Task: estimate the BLYP result for a substitutional Re impurity at the Mn site in Al2MnV (P4/mmm, tetragonal) (1 out of 8).
Answer: electronic DOS in a window of about ±0.4 eV centered on the Fermi energy 0.710 states/eV per atom, spin polarisation in the vicinity of the Fermi level -2.67 %, net spin magnetic moment per cell 18.11 μ_B and highest spin magnetic moment among all atomic sites 2.510 μ_B

Q: What does rMS-RPBEl give for neutral Li in an interstitial position in ordered ScAs0.5Sb0.5 (P6_3/mmc, hexagonal) (32-site supercell)?
A: The electronic DOS in a window of about ±0.4 eV centered on the Fermi energy is 0.306 states/eV per atom.

Q: What does GGA-PBEsol give for Ni6Ru8IrCu (C2/m, monoclinic)?
A: The electronic DOS in a window of about ±0.4 eV centered on the Fermi energy is 1.323 states/eV per atom, the Hill shear modulus is 140.0 GPa, the aggregate Young's modulus Y (VRH) is 361.0 GPa, the frequency of the highest optical mode at Γ in the computed cell is 265.6 cm-1, the alloy formation enthalpy from the P2/m parent compounds CuRu4Ni3 and IrRu4Ni3 is 4.110 meV atom⁻¹ and the Poisson's ratio (Voigt–Reuss–Hill average) is 0.289.

Task: estimate the HSE result for a substitutional P impurity at the Se site (next to 6 Sn) in Sn2Ag4Se5 (P-1, triclinic) (1 out of 15).
Answer: electronic DOS in a window of about ±0.4 eV centered on the Fermi energy 0.405 states/eV per atom

Task: estimate the WC result for a substitutional Pb impurity at the Al site in AlZn4Cu3Y2 (P-4m2, tetragonal) (1 out of 4).
Answer: electronic DOS in a window of about ±0.4 eV centered on the Fermi energy 0.538 states/eV per atom

Q: What does HSE give for Pd substituting for Cu (site 4 of 4) in Cu11Al (P-62m) (1 in 33) (remark: doubtful)?
A: The electronic DOS in a window of about ±0.4 eV centered on the Fermi energy is 0.209 states/eV per atom.

Task: estimate the r2SCAN+SOC result for a neutral Ti-site vacancy (site 2 of 2) in ordered Ti2Ga0.5Al0.5N (P-6m2, hexagonal) (32-site supercell).
Answer: electronic DOS in a window of about ±0.4 eV centered on the Fermi energy 0.387 states/eV per atom

Task: estimate the BEEF-vdW result for a substitutional F impurity at the H site in NiLiH3 (Pm-3m, cubic) (1 out of 24).
Answer: electronic DOS in a window of about ±0.4 eV centered on the Fermi energy 0.165 states/eV per atom